- NbPt (P4/mmm), neutral Pt vacancy, 32-atom cell, Nb-rich: BEEF-vdW (remark: doubtful: it includes the strain energy of another functional's geometry) defect formation energy 2.09 eV